formula  symmetry  method  static dielectric constant used in AMSET  effective PO phonon energy ħω_PO [meV]
Sr$_3$LaBi$_3$  Cc  phonons at Γ and the response to a field (r2SCAN+rVV10)  24.0  15
half-Heusler titanium cobalt antimonide  -  phonons at Γ and the response to a field (r2SCAN)  29.4  41